Calculated properties

Q: What does HSE06 give for CsCuS₃Te [No. 198]?
A: The computed energy gap is 2.7 eV.
In the lab, CsCuS3Te (cubic) shows a band gap of 2.15 eV.